Within r²SCAN, CuLuPbSe$_2$S (Cmcm) is found to have a density of 7.84 g/cm³, an energy above competing phases of 12 meV/atom and a cohesive energy of 4.37 eV/atom. OsPdAs4 (Fdd2) was studied in GGA-PBEsol, where its formation energy equals -0.28 eV per atom. Within r²SCAN, SrTeO3 (R3m) is found to have a mean electron effective mass of 0.48 electron masses. Within r²SCAN, ordered Hf$_{0.5}$Ti$_{0.5}$N (P6$_3$/mmc) is found to have a density of 9.88 g/cm³, an energy above competing phases of 51 meV/atom, a cohesive energy of 7.03 eV/atom and a states at Fermi level of 0.03 per eV per atom. Within HSE06+D3, CdCl6Hf (P-31c) is found to have a net magnetic moment of 0.00 μB per atom. Nb$_2$Ta$_2$BaO$_6$ (P4/mmm) was studied in r²SCAN, where its density equals 9.05 g/cm³, its energy above competing phases equals 10 meV/atom, its cohesive energy equals 7.03 eV/atom and its states at Fermi level equals 0.18 per eV per atom. Within r²SCAN, YbAg5 (P63mc) is found to have a calculated band gap of 0.00 eV. TaHfC$_2$ (R$\bar{3}$m) was studied in r²SCAN, where its logarithmic mean energy of the phonons that couple in r2SCAN equals 27.9 meV, its London penetration depth without defects in r2SCAN equals 38 nm, its coherence length without defects in r2SCAN equals 200 nm, its spread of the superconducting gap over the Fermi surface in r2SCAN equals 31 % and its product of λ and the phonons' mean square energy in r2SCAN equals 1215 meV².